Simulation summary

Formula; Symmetry; Method; Result
MgLa2O4; Imma; DFT-PBEsol; bulk modulus B 94 GPa
K2Ag2SeTe; P-6m2; DFT (r2SCAN); mean atomic volume 29.5 Å³ per atom